First-principles data

r2SCAN+SOC gives Sc2Cu2Hf2AsS7 in P21/m (middle pair) a calculated energy gap between occupied and unoccupied states of 0.000 eV.
r²SCAN predicts that the (100) surface of SrPt2InSb in P21/m (9.4 Å film) has a surface energy per unit area of 0.8 J/m².
HSE predicts that the (112̄0) BaZnAl₂ surface in R3̄m (8.6 Å film) has a density of states within about 0.2 eV of the Fermi energy of 0.472 states/eV per atom.
GGA-PBEsol predicts that gallium on the calcium site (GaCa) in powellite (CaMoO₄) (1 in 4) has a substitution energy of 5.9 eV.
r2SCAN+rVV10 gives the (100) Rb₂NiCl₅ surface in I4mm (14.1 Å film) a surface energy per unit area of 0.2 J/m².
GGA-PBEsol predicts that a neutral Ba vacancy (15-fold site) in Ba6Mg7 in R-3m (26-atom cell, Mg-rich) has a defect formation energy of 1.0 eV.
GGA-PBEsol predicts that NiNbO₄ in I4₁md has a maximum spin magnetic moment on a single atom of 0.770 μB.
r²SCAN predicts that the neutral silicon vacancy (VSi) (site 6 of 6) in Sn₂Ge₂Si₃ in Cm (42-atom cell) has a largest displacement of a host atom of 2.038 Å.
GGA-PBEsol gives TaRuCoZn in F4̄3m (remark: without LO-TO splitting) a highest phonon wavenumber at q = 0 (without LO–TO splitting) of 237 cm⁻¹.
WC predicts that the (101) surface of Ni8P in I4/mmm (9.4 Å film) has a work function φ of 4.6 eV.
GGA-PBEsol predicts that the neutral arsenic vacancy (VAs) (site 4 of 5) in In₃GaAs₄ in P4̄m2 (32-atom cell) (remark: doubtful) has a net μ_spin per cell of 0.406 μB and a maximum spin magnetic moment on a single atom of 0.036 μB.
AM05 gives neutral copper in an interstitial position (Cuᵢ) in NaO in P6₃/mmc (32-atom cell, O-rich) (remark: doubtful: it includes the strain energy of another functional's geometry) a defect formation energy of 2.3 eV.
r²SCAN gives a neutral Ni vacancy in ScNiF5 in C2/c (28-atom cell) (remark: not the ground state; doubtful: the run may have ended in a false, metastable or unconverged electronic or spin state) a calculated largest energy gap near the Fermi level of 2.397 eV and a calculated energy gap between occupied and unoccupied states of 0.097 eV.
HSEsol+SOC predicts that the (010) ScBi₃S₆ surface in P2₁/m (7.7 Å film) has a VBM depth below vacuum of 6.0 eV.
r2SCAN+rVV10 predicts that the (100) surface of ZrPt7Si2 in I4/mmm (6.0 Å film) has a work function φ of 5.1 eV.
r²SCAN predicts that Al substituting for Ge in SrLaAuGe in F-43m (1 in 8) has a length of lattice vector a of 7.596 Å, an average distance from the impurity site to the 8 nearest atoms of 3.361 Å and a volume change per atom of 0.486 %.
WC gives a film, in (110) orientation, of BAs (about 12 Å thick, with Sb for the outermost As) a work function φ of 4.5 eV.
HSE predicts that the (001) Ag₄SnSe₅ surface in I4/m (5.5 Å film) has a density of states within about 0.2 eV of the Fermi energy of 0.307 states/eV per atom.
r2SCAN+D3(BJ) predicts that Pd₅Se in C2/m has a density of states within about 0.2 eV of the Fermi energy of 0.716 states/eV per atom.
GGA-PBEsol predicts that the (100) SrPtGa₃ surface in Cmcm (9.4 Å film) has a surface energy per unit area of 1.2 J/m².
GGA-PBEsol gives a film, in (010) orientation, of Pd₆Cu₅Ge (about 13 Å thick (on the ordered crystal's own axes), with Ag for the outermost Cu) a mean NN distance of 2.545 Å, a vertical height h between the lowest and highest atoms of 11.84 Å and a substituent–host nearest-neighbor distance in the film of 2.673 Å.
N12 predicts that orthorhombic MnNiGe in Pnma has a total magnetic moment per atom of 1.0 μ_B/atom.
GGA-PBEsol predicts that the (100) surface of CaIrCoSi2 in I-4m2 (5.9 Å film) has a surface energy per unit area of 2.0 J/m².
HSE06+D3 gives InGa₅TeSe₅ in Cm a mean interlayer d-spacing of 8.380 Å.
PET-OMAD-S (machine-learned potential) predicts that cadmium on the calcium site (CdCa) in BaCaLa₂Rh in P2/m (1 in 6) has a substitution energy of -0.4 eV.
r²SCAN predicts that the (100) InGa₃Al₂As₆ surface in C2 (12.1 Å film) has a VBM depth below vacuum of 5.3 eV.
HSE predicts that the (112̄0) Hf₂CSi surface in P6₃/mmc (6.5 Å film) (remark: doubtful: it includes the strain energy of another functional's geometry) has a surface energy per unit area of 2.3 J/m².
GGA-PBEsol gives Ca₄Pt₃ in R3̄m (remark: without LO-TO splitting) a highest phonon wavenumber at q = 0 (without LO–TO splitting) of 228 cm⁻¹.
r²SCAN gives nickel on the platinum site (NiPt) (site 4 of 5) in RuPt₁₂Pd₃ in P4/mmm (1 in 24) a length of lattice vector a of 3.905 Å, a length of lattice vector c of 15.72 Å, an average distance from the impurity site to the 12 nearest atoms of 2.731 Å and a volume change per atom of -0.631 %.
r²SCAN gives phosphorus on the arsenic site (PAs) (next to 4 Y and 2 Zr) in Y₃ZrAs₄ in Cmmm (1 in 16) a substitution energy of -0.2 eV.
GGA-PBEsol gives the (100) surface of NbW8 in I4/mmm (9.5 Å film) a surface energy per unit area of 4.3 J/m².
GGA-PBEsol predicts that iron on the cobalt site (FeCo) (next to 6 Co and 8 Mn) in Mn₄Co₅Ga in P4/mmm (1 in 20) has a density of states within about 0.4 eV of the Fermi energy of 0.825 states/eV per atom, a spin polarization near the Fermi level of 70.58 %, a net μ_spin per cell of 63.84 μB and a maximum spin magnetic moment on a single atom of 2.725 μB.